DFT results

gas-phase dissociation InMe2(Me-amd) → InMe(Me-amd) + CH3, Me-amd: N,N'-dimethylacetamidinato
functional: B2GP-PLYP-D3(BJ)//ωB97X-D3(BJ)
remark: not checked against measurements
bond dissociation energy at 0 K: 2.73 eV

gas-phase dissociation ZnCl(NEt2) → Zn(NEt2) + Cl
functional: B2GP-PLYP-D3(BJ)//ωB97X-D3(BJ)
remark: not checked against measurements
bond dissociation energy at 0 K: 4.61 eV

gas-phase dissociation HfF3(NMe2) → HfF3 + NMe2
functional: CCSD(T)//ωB97X-D3(BJ)
remark: not checked against measurements
bond dissociation energy at 0 K: 4.16 eV

the gas-phase dissociation Si2H5Cl → SiH2Cl + SiH3, parent molecule: chlorodisilane
functional: ωB97M-V//ωB97X-D3(BJ)
remark: not checked against measurements
bond dissociation energy at 0 K: 3.28 eV